First-principles data

According to DFT (r2SCAN), Hf$_{5}$ZrN$_{6}$ in P6$_{3}$/mmc has a volume of 12 Å³/atom.

According to RPBE, Hf2GaGe in P21/m has an adsorption energy of H by RPBE of -0.473 eV.

According to DD-r²SCANH with spin-orbit coupling, KBiW$_{2}$O$_{8}$ in C2/c has an excess of the least direct gap over the band gap by DD-r2SCANH of 0.17 eV.

At the hybrid DFT (HSE06) level, Cu2CdGeTe3S in Cm shows a calculated least direct gap of 0.83 eV.

According to r²SCAN+rVV10, a (1 0 $\bar{2}$)-oriented surface of ScV$_{3}$O$_{9}$ in P2$_{1}$ has a semilocal electron affinity of 5.94 eV and a semilocal ionisation energy of 7.99 eV.

At the HSE06 with spin-orbit coupling where it matters, at 300 K level, BaCd2O3 in Pmmn shows a density-of-states mass of the electrons in HSE06 of 0.29 mₑ.

According to HSE06 with spin-orbit coupling where it matters, at 300 K, BaAg$_{2}$Te$_{2}$ in Pnma has a density-of-states mass of the holes in HSE06 of 0.47 mₑ.

According to DFT (r2SCAN), TbNiBi in F$\bar{4}$3m has a density of 10.56 g/cm³ and an energy above competing phases of -23 meV/atom.

At the DFT (r2SCAN) level, the (101) surface of Ti4TaMo in C2/m shows a work function of 3.4 eV.

At the DFT (r2SCAN) level, Nb$_{2}$Cu in I4/mmm shows a mean surface energy of the equilibrium shape of 2.205 J/m², a share of the equilibrium shape on its main form of face of 29 %, a flatness of the equilibrium shape of 1.09, an elongation of the equilibrium shape of 1, a sphericity of the equilibrium shape of 0.97 and a formation energy of a 5 nm particle of 0.446 eV per atom.

At the hybrid DFT (HSE06) level, chalcopyrite CdSnAs$_{2}$ shows a calculated least direct gap of 0.27 eV and a calculated band gap with spin-orbit coupling of 0.18 eV. In experiments on it, the band gap is 0.26 eV (chalcopyrite, 298 K) and the band gap is 0.26 eV (chalcopyrite, 0 K).

According to the study of doping limits (r²SCAN+rVV10, against HSE06's band edges), ordered CdTe$_{0.2}$S$_{0.8}$ in I$\bar{4}$ has a p-type doping limit above the valence-band top of 0.07 eV and a n-type doping limit below the conduction-band bottom of -0.73 eV.

At the DFT (r2SCAN) level, NdPtSb in P6$_{3}$mc shows a bulk modulus of 96 GPa.

According to DFT (r2SCAN), the (-111) surface of La17Sc6SbO36 in P1 has a surface energy of 1.0 J/m2.

At the r²SCAN+rVV10 level, PbBr$_{4}$ in P2$_{1}$/c shows a net moment of 0.0 μB/atom.

At the G0W0 from r²SCAN (with r²SCAN's spin-orbit coupling added) level, orthorhombic ZnGeN2 in Pna21 shows a calculated least direct gap by G0W0 with spin-orbit coupling of 3.45 eV and a calculated excess of the least direct gap over the band gap by G0W0 with spin-orbit coupling of 0.00 eV.

According to r²SCAN+U, KYMnWO6 in P21 has a net moment of 0.0 μB/atom.

At the DFT (r2SCAN) level, a (1 1 $\bar{1}$)-oriented surface of Cs$_{3}$BP$_{2}$ in C2/c shows an ionization energy of 2.7 eV.

At the HSEsol level, BaSrPrNbO$_{6}$ in P$\bar{1}$ shows a density of 6.12 g/cm³ and an energy above competing phases of 26 meV/atom.

At the DFT (r2SCAN) level, BiTiNbO$_{6}$ in Pna2$_{1}$ shows an electron self-trapping energy of 0.26 eV, a depth of the self-trapped electron's level of 1.03 eV and a depth of the level of an electron self-trapped on Nb of 0.00 eV.

According to DFT (r2SCAN), CuPt$_{5}$Se$_{8}$ in F$\bar{4}$3m has an energy of formation of -0.3 eV/atom.

According to DFT (r2SCAN), Tm$_{3}$AsS$_{2}$ in Immm has a volume of 21 Å³/atom.

At the hybrid DFT (HSE06) level, KAg7Al8O16 in P-6m2 shows a calculated band gap with spin-orbit coupling of 2.78 eV, a density of 5.85 g/cm³ and an energy above competing phases of 69 meV/atom.

According to DFT (r2SCAN), InNb$_{3}$O$_{9}$ in P2$_{1}$/c has a bulk modulus of 117 GPa.

According to DFT (r2SCAN), a (2 0 $\bar{1}$)-oriented surface of Ta$_{2}$Ni$_{7}$ in C2/m (without spin polarization) has a surface energy of 2.5 J/m2.

According to DFT (r2SCAN), a (0 0 1)-oriented surface of perovskite SrCeO$_{3}$ has a surface energy of 1.0 J/m2.

According to DFT (r2SCAN), NiPdSi$_{2}$ in Pmc2$_{1}$ has a density of 6.90 g/cm³, an energy above competing phases of 29 meV/atom, a cohesive energy of 5.00 eV/atom and a states at Fermi level of 0.25 per eV per atom.

According to hybrid DFT (HSE06), monoclinic LiMnO$_{2}$ has a calculated band gap of 3.7 eV.

According to DFT (r2SCAN), a (20$\bar{2}$5)-oriented surface of Ta$_{2}$V$_{3}$Mn in R$\bar{3}$m (without spin polarization) has a work function of 3.9 eV.

At the DFT (r2SCAN) level, CaPtIn$_{2}$ in Cmcm shows a net moment of 0.0 μB/atom.

According to DFT (r2SCAN), MgCu2-type SrPt$_{2}$ has an energy of formation of -0.9 eV/atom.

According to r²SCAN+rVV10, AgMg$_{2}$AlSe$_{4}$ in I$\bar{4}$2m has an energy of the cheapest swap of two unlike atoms of 0.46 eV.